Computed values

Within PBEsol, Sr2Mo2CP2 (C2/m, monoclinic) (biaxially strained by +2% in the (100) plane) is found to have a volume of 19.9 A^3/atom.